DFT results

According to DFT-PBE, Ni₂CoMo (F4̄3m) has a magnetic moment of 0.20 μB/atom.

According to DFT-PBE, ErLaPAs (R3m) (uniaxial [0001] strain of +1.5%, laterally clamped) has a magnetic moment of 0.71 μB/atom.

At the DFT-r2SCAN level, Nb2TiVO8 (Pmmm) shows a magnetic moment of 0.23 μB/atom.

According to PBE+D3(BJ), Sb₂Sr₂MgFe₂O₈ (I4/mmm) has a magnetic moment of 0.37 μB/atom.